Compound & System & Functional & Remark & Shortest adsorbate–surface N–Hf distance [Å] & Shortest adsorbate–surface N–O distance [Å] & Shortest O-H···N hydrogen bond length, from surface H to acceptor N [Å] \\
\hline
atomic N adsorbed on aminated monoclinic HfO2(001), with 3.8 bridging NH2 and 3.8 bridging OH per nm² & coverage 0.95 per nm² & r²SCAN+rVV10 & the surface is metastable, as it has a lower form; at best metastable, as a reacted form is lower in r2SCAN+rVV10; a bond of the surface opens & 2.13 & 1.34 & 2.26 \\